DFT results

PET-OMAD-S+D3(BJ) (machine-learned potential) gives Sn4S3Se5 in Cm an arithmetic mean of the Voigt and Reuss shear moduli of 22.11 GPa, an E_Hill of 56.50 GPa and a Poisson's ratio (Voigt–Reuss–Hill average) of 0.278. GGA-PBE predicts that ordered Ta0.2Nb0.8C in #166 (ε_biax = +4.5% in the (0001) plane) has a mean atomic volume of 11.9 Å^3/atom. SCAN gives baddeleyite-type TiO2 in P21/c a theoretical bandgap of 2.64 eV. When TiO2 (anatase, I41/amd) is measured, the band gap is 3.2 eV. GGA-PBE gives ordered Ni3Ge0.5Si0.5 in #123 (-2% [001] uniaxial strain) a lattice parameter along the a axis of 3.569 Å, a unit-cell parameter c of 6.945 Å, a ρ_calc of 8.503 g/cm³, a ⟨dNN⟩ of 2.472 Å, a shortest Si–neighbor distance in the first coordination shell of 2.455 Å and a longest Si bond length in the first coordination shell of 2.523 Å. GGA-PBEsol predicts that ordered PbSe0.5Te0.5 in #166 (ε_biax = +1% in the (0001) plane) has a mean atomic volume of 31.1 Å^3/atom. MACE-MPA-0 (machine-learned potential) gives C1 In2 O1 in #187 an incompressibility of 96 GPa. GGA-PBEsol gives rock-salt HfN in Fm-3m (-3% uniaxial strain along [001]) a near-Fermi-level density of states (DOS, window half-width ≈ 0.2 eV) of 0.287 states/eV per atom, a mean Fermi velocity ⟨vF⟩ of 11.19 10⁵ m/s, a ΔE vs. the undeformed cell of 22.23 meV/atom and an applied uniaxial stress (σ > 0 for tension) of -21.11 GPa. GGA-PBEsol predicts that L12 FePd3 (ε_biax = +0.8% in the (110) plane) has a near-Fermi-level density of states (DOS, window half-width ≈ 0.2 eV) of 0.944 states/eV per atom, a mean Fermi velocity ⟨vF⟩ of 2.916 10⁵ m/s, a spin polarization near the Fermi level of -47.71 %, a highest spin moment of any atom of 3.257 μB, a ΔE vs. the undeformed cell of 1.865 meV/atom and an average in-plane normal stress (+ tensile, − compressive) of 2.739 GPa. In experiments on unstrained FePd3 (Cu3Au type, Pm-3m), the ordered moment is 3.1 μB (for Fe, atomically ordered, neutron diffraction). GGA-PBE gives ordered Sc0.5In0.5N in #166 an E_f of -0.77 eV per atom. MACE-MPA-0 (machine-learned potential) predicts that Hf1 O8 Ti1 Zr2 in #10 has an E_f of -3.35 eV per atom. PBE+D3(BJ) predicts that Sb2 Se2 Te1 in #166 (-1.5% [1-100] uniaxial strain) has a minimum optical phonon frequency ω_min at the Γ point (imaginary modes negative) of 58.17 1/cm. PET-OMAD-S (machine-learned potential) gives Cd1 Pb1 S1 Se1 in #160 (ε_biax = +1% in the (11-20) plane) a mean atomic volume of 24.1 Å^3/atom.